When an ordered monolayer of the phosphonic acid C10H6F17O3P (R-PO(OH)2 → RPO3* + H2, R = 1H,1H,2H,2H-perfluorodecyl) on bare Cu(111) (3.64 molecules per nm², 2 per cell) is calculated with rev-vdW-DF2 (remark: not checked against measurements), the monolayer formation energy per molecule from the uncoated substrate and the vapor (negative values favorable) is -1.26 eV, the reaction energy per unit area relative to the uncoated surface and gas-phase molecules (negative = favorable) is -4.6 eV/nm² and the work function of the bare surface is 5.05 eV.
We ran rev-vdW-DF2 on an ordered monolayer of the alcohol C18H38O (R-OH → RO* + H*, R = octadecyl, H* on a surface anion) on bare (-111) surface of the monoclinic polymorph of HfO<sub>2</sub> (2-molecule cell, 4.58 molecules/nm²) (remark: not checked against measurements; protons moved, so the layer isn't quite the equation's product) and found that its monolayer formation energy per molecule from the uncoated substrate and the vapor (negative values favorable) is -2.78 eV and its reaction energy per unit area relative to the uncoated surface and gas-phase molecules (negative = favorable) is -12.7 eV/nm².
When an ordered monolayer of the thiol C18H38S (R-SH → RS* + ½ H2, R = octadecyl) on bare TiN(100) (3.2 molecules per nm², 2 per cell) is calculated with r2SCAN+rVV10 on rev-vdW-DF2 geometries (remark: not checked against measurements), the monolayer formation energy per molecule from the uncoated substrate and the vapor (negative values favorable) is -2.82 eV and the work function of the bare surface is 2.79 eV.
We ran BEEF-vdW on rev-vdW-DF2 geometries on an ordered monolayer of the phosphonic acid C8H19O3P (R-PO(OH)2 → RPO3H* + ½ H2, R = octyl) on bare Ru(0001) surface (2-molecule cell, 4.54 molecules/nm²) (remark: not checked against measurements) and found that its monolayer formation energy per molecule from the uncoated substrate and the vapor (negative values favorable) is -1.90 eV and its work function of the bare surface is 5.23 eV.
We ran BEEF-vdW on rev-vdW-DF2 geometries on an ordered monolayer of the carboxylic acid C3H6O2 (R-COOH → RCOO* + ½ H2, R = ethyl) on bare Mo(110) surface (1-molecule cell, 3.58 molecules/nm²) (remark: not checked against measurements; a carboxylate has bent over, and binds through its carbon too) and found that its monolayer formation energy per molecule from the uncoated substrate and the vapor (negative values favorable) is -1.85 eV.
We ran optB88-vdW on rev-vdW-DF2 geometries on an ordered monolayer of the carboxylic acid C9H18O2 (R-COOH → RCOO* + H*, R = octyl, H* on a surface anion) on bare (0001) surface of α-Al<sub>2</sub>O<sub>3</sub> (2-molecule cell, 3.41 molecules/nm²) (remark: not checked against measurements) and found that its monolayer formation energy per molecule from the uncoated substrate and the vapor (negative values favorable) is -3.26 eV.
We ran r2SCAN+rVV10 on rev-vdW-DF2 geometries on an ordered monolayer of the thiol C11H22S (R-SH → RS* + H*, R = undec-10-enyl, H* on a surface anion) on clean TiO<sub>2</sub> anatase (101) (2-molecule cell, 3.45 molecules/nm²) (remark: not checked against measurements; protons moved, so the layer isn't quite the equation's product) and found that its monolayer formation energy per molecule from the uncoated substrate and the vapor (negative values favorable) is -1.64 eV.
When an ordered monolayer of the thiol C12H26S (R-SH → RS* + ½ H2, R = dodecyl) on bare W(110) (4.72 molecules per nm², 1 per cell) is calculated with rev-vdW-DF2 (remark: not checked against measurements), the monolayer formation energy per molecule from the uncoated substrate and the vapor (negative values favorable) is -3.35 eV, the reaction energy per unit area relative to the uncoated surface and gas-phase molecules (negative = favorable) is -15.8 eV/nm² and the work function of the bare surface is 5.07 eV.